First-principles data

Within DFT-r2SCAN, an O atom (bonded to 3 In; 3.02 Å from the defect) at an O vacancy holding two H (charge 0; as two H on metals; the missing O was bonded to 2 In, 1 Ga and 1 Zn; nearest metals In at 2.0 Å, Ga at 2.3 Å, Zn at 2.6 Å, In at 2.6 Å and Zn at 3.5 Å) in amorphous InGaZnO4 of low density (4.75 g/cm³) (remark: not checked against measurements; a learned potential made the glass; includes a lasting rearrangement of the glass; with the core hole its sign may differ) is found to have an initial-state O 1s binding-energy shift (relative to its element's mean in the defect-free film) of -0.30 eV and an initial-state O 1s binding-energy shift (relative to the same atom without the defect) of 0.27 eV.
Si(SiH₃)₂F-SiH₃ + HF + H₃O⁺ (aqueous Si–Si cleavage, Si cluster model) (3 additional explicit water molecules, 1 M preassociated etchant, associative pathway) was studied in LC-ωPBE-D3(BJ)/SMD//B3LYP-D4 (remark: this method missed its lab check; in ωB97M-V/SMD it lies below a neighboring minimum, so is no barrier from that side), where its Gibbs energy of the first transition state relative to the separated reactants (Si-F forms and 2 H transfers, 25 °C) equals 56.7 kJ/mol.